Simulation summary

- O/TiN(111) (1 ML in bulk-continuation N sites, 1/3 of the O present as OH), surface Ti atom (bonded to 3 O and H, and to Cl of the adsorbate; 0.6 Å above the adsorbate-free surface's top heavy atom) beside intact adsorbed TaCl5, coverage 1.08 per nm²: r²SCAN ΔSCF on r²SCAN+rVV10 geometries (remark: its lab check passed, but had no case like this; an idealized termination; its calibration, in a metal, may not carry over; a bond of the surface opens) E_B(Ti 2p3/2) (E_F = 0, calibrated to one experimental line) 455.88 eV